Computed values

Within optB86b-vdW, CoCN2 (P63/mmc) (-3% biaxial strain in the (0001) plane) is found to have an average DOS within approximately ±0.2 eV of the Fermi level of 0.357 states/eV per atom, a strain-induced change in total energy of 12.64 meV/atom and an average in-plane stress (tensile positive) of -7.682 GPa. Within HSE06, MgY3C (Pm-3m) is found to have an average DOS within approximately ±0.2 eV of the Fermi level of 0.909 states/eV per atom. Ta2ZnAl (Amm2) was studied in PET-MAD-S 1.6 (machine-learned potential), where its mean atomic volume equals 16.1 Å3/atom. Within TM, CrIr5 (P-62m) is found to have an average DOS within approximately ±0.2 eV of the Fermi level of 0.815 states/eV per atom. ZrRuAl (Cmcm) was studied in LDA, where its average DOS within approximately ±0.2 eV of the Fermi level equals 0.582 states/eV per atom. Within HSE06, BaGa (R-3m) is found to have a mean atomic volume of 39.8 Å3/atom. Mn5SSe3Te (R3m) was studied in GGA-PBEsol (remark: not the ground state), where its lowest Γ-point phonon frequency excluding acoustic modes (imaginary reported as negative) equals 25.02 cm⁻¹. Within HSEsol, C54 TiSi2 (Fddd) (-2.4% uniaxial strain along [100]) is found to have an average DOS within approximately ±0.2 eV of the Fermi level of 0.287 states/eV per atom, a strain-induced change in total energy of 8.354 meV/atom and a tension-positive uniaxial stress of -8.571 GPa.